Computed values

crystal & symmetry & method & near-Fermi-level density of states (DOS, window half-width ≈ 0.2 eV) [states/eV per atom] & Fermi-surface average of v_F [10⁵ m/s] & spin polarization P close to the Fermi level [%] & largest on-site spin moment [μ_B] \\
\hline
rhombohedral PdFeO2 & R-3m, rhombohedral & DFT (PBEsol) & 0.935 & 1.682 & -79.55 & 1.048 \\